Calculated properties

formula; case; functional; remark; result
Ta(NMe2)5 adsorbed on hydroxylated bixbyite Y2O3(111), with 3.1 bridging OH per nm²; coverage 0.52 per nm², intact; r²SCAN+rVV10; -; "deformation energy of the surface 0.65 eV; deformation energy of the adsorbate 1.59 eV; interaction energy of the deformed adsorbate and surface -3.45 eV; nonlocal dispersion term of the adsorption energy -0.94 eV"
reaction CoH(PF3)4(g) + AlH3(N(CH3)3)(g) → CoAl(s) + N(CH3)3(g) + 4 PF3(g) + 2 H2(g); -; optB88-vdW//rev-vdW-DF2; this method missed its lab check, putting depositions too far uphill; "electronic reaction energy 1.04 eV; reaction free energy with each gas at 1 bar (200 °C) -2.73 eV; reaction free energy with each gas at 1 bar (300 °C) -3.44 eV; reaction free energy with each gas at 1 bar (400 °C) -4.14 eV"
gas-phase reaction Al(dmap)(CH3)2 → Al(CH3N(CH2)CH2CH(CH3)O)(CH3) + CH4; dmap: 1-dimethylamino-2-propoxide; transition-state theory on ωB97M(2)//PBE0-D3(BJ) with Lindemann falloff; the same calculation in ωB97M-V missed its lab check on main-group rates; log10 of the rate constant in s⁻¹ (300 °C, in 100 Pa of N2) -10.1
bare Ru(0001) slab; "reaction HfCp(OMe)3 → C8H13HfO3* + H* (by C-H scission; HfCp(OMe)3 = (cyclopentadienyl)trimethoxohafnium), 1.01 nm² cell"; r²SCAN+rVV10; crowded by its periodic images; "C-H distance at the transition state (a bond that the reaction breaks) 1.50 Å; lower bound on the transition state's imaginary frequency 810 cm-1; zero-point correction to the transition-state energy (relative to the separated reactants) -0.16 eV"
a-In–Ga–Zn–O with cation ratio In:Ga:Zn = 4:1:1; "In atom (bonded to 5 O and 1 H; to 5 O without the defect; 2.23 Å from the defect) at an O vacancy holding two H (charge 0; as two H on metals; the missing O was bonded to 4 In; nearest metals In at 2.2 Å, In at 2.2 Å, In at 2.2 Å, In at 2.3 Å and In at 3.7 Å)"; LAK on r²SCAN geometries; "such values missed their lab check, which had only other elements; a learned potential made the glass; includes a lasting rearrangement of the glass; the sign means little, as η is near 1"; quadrupole coupling C_Q of ¹¹⁵In -208 MHz
perovskite SrTiO3 with 1 Ga for Ti and 1 Ta for Ti in 4 formula units; lowest arrangement found, stress-free, space group P4; DFT-PBEsol; not checked against measurements; "lowest zone-center optical phonon (20-atom cell, no LO-TO splitting) 40 cm-1; highest zone-center optical phonon (20-atom cell, no LO-TO splitting) 846 cm-1"
Ge dangling bond with two Ge and one Si back-bond near the SiO2/Si0.25Ge0.75(001) interface, the Si0.25Ge0.75 relaxed; 0.5 Å into the Si0.25Ge0.75 from interface 2, total charge 0, reaction: Ge• + H2O → Ge-OH + H; LC-ωPBE + transition-state theory with a kT/h prefactor; "one path at one site in one model; the released atom ends up bonded, not free; not checked against measurements"; "log10 of the zero-point-corrected forward rate per second (at 125 °C) -5.7; log10 of the zero-point-corrected forward rate per second (at 400 °C) 2.1; log10 of the zero-point-corrected reverse rate per second (at 125 °C) 0.7; log10 of the zero-point-corrected reverse rate per second (at 400 °C) 5.9"
polar Pca2₁ ZrO2 containing Sr on 3.12% of cation sites together with compensating O-site vacancies on 1.56% of O sites; (111) film at 0% biaxial strain, one quasi-random Zr31SrO63 cell, single domain, axis 1 the long one and 3 along the polarization as counted from fluorite; DFT (LDA); not checked against measurements; "elastic constant C11 382 GPa; elastic constant C22 369 GPa; elastic constant C33 358 GPa; elastic constant C23 125 GPa; elastic constant C13 127 GPa; elastic constant C12 158 GPa"
polar orthorhombic (Pca21) HfO2 with Sr on 3.12% of the cation sites and compensating vacancies on 1.56% of the O sites; (001) film at +1% biaxial strain, one quasi-random Hf31SrO63 cell; DFT-r2SCAN; not checked against measurements; "lattice constant a 5.312 Å; lattice constant b 5.086 Å; lattice constant c 5.054 Å"
Ru adatom on a freestanding 2H-WS2 monolayer; -; dielectric-dependent range-separated hybrid r²SCAN; such values missed their lab check; "transition level above valence band (+1/0) 1.08 eV; transition level below conduction band (+1/0) 1.84 eV; transition level relative to the vacuum level (+1/0) -5.35 eV; transition level above valence band (0/-1) 2.35 eV; transition level below conduction band (0/-1) 0.58 eV; transition level relative to the vacuum level (0/-1) -4.08 eV"
amorphous SiO2 with 4.1×10¹⁴ OH/cm²; "reaction CH3O3S* + H* → MeSO3H at a full inhibitor layer of methanesulfonic acid (bound by MeSO3H + OH* → CH3SO3* + H2O; 3.4 per nm²), 1.45 nm² cell"; HSE06-D3(BJ)//r²SCAN+rVV10; "r2SCAN+rVV10 missed its lab check on layers' densities and losses; one patch of a glass that a learned potential made; the slab has a lower form"; reaction energy (to the separated products) 2.19 eV
the aqueous cleavage of the Si-Si bond of SiH(OSiH3)2-SiH3 (a cluster model of silicon's native oxide) by OH⁻; 3 further explicit waters, etchant at 1 mol/L, associative path; PBE0-D3(BJ)/SMD//B3LYP-D4; "this method missed its lab check; in ωB97M-V/SMD it lies below a neighboring minimum, so is no barrier from that side"; "Gibbs energy of the first transition state relative to the separated reactants (Si-O forms and H transfer, 25 °C) 40.1 kJ/mol; Gibbs energy of the third transition state relative to the separated reactants (H transfer, 25 °C) -13.1 kJ/mol"